First-principles data

Task: estimate the DFT-HSE06 result for trigonal Al$_{4}$Nb$_{3}$O$_{13}$F (P3, #143).
Answer: theoretical smallest valence-to-conduction band separation at the same k-point 5.01 eV

Q: What does DFT-r2SCAN give for Mn2Ti3N3 (I4/mmm)?
A: The largest atom-resolved magnetic moment is 2.61 μ_B, the J$_{s}$ is 0.00 T, the abs((N_↑ − N_↓)/(N_↑ + N_↓)) at E$_{F}$ is 0.00 % and the energy of the lowest non-ferromagnetic order relative to the ferromagnetic state is -155.7 meV per magnetic atom.

Task: estimate the DFT-r2SCAN result for tetragonal Mn3Ge (I4/mmm).
Answer: crystallographic density D$_{x}$ 7.68 g/cc, energy relative to competing phases -3 meV per atom, atomization energy per atom 3.55 eV per atom and Fermi-level density of states 0.48 per eV per atom

Task: estimate the r2SCAN+rVV10 result for the (010) orthorhombic PdTe$_{4}$ surface (Pmna, #53).
Answer: surface energy γ 0.2 J/m2